Within ωB97M-V//ωB97X-D3(BJ), gaseous MnCl(CO)⁻ (anion of: carbonylchloromanganese) (remark: spin-contaminated; the ion may have a lower form) is found to have a ground-state spin multiplicity of 4.
gaseous TaCl3(NH2)⁺ (cation of: amidotrichlorotantalum) was studied in ωB97M-V//ωB97X-D3(BJ), where its ground-state spin multiplicity equals 1.
Within ωB97M-V//ωB97X-D3(BJ), gaseous WO2F⁻ (anion of: fluorodioxotungsten) is found to have a ground-state spin multiplicity of 1.
Within ωB97M-V//PBE0-D3(BJ), gaseous GeI (remark: spin-orbit coupling is treated only roughly) is found to have a ground-state spin multiplicity of 2.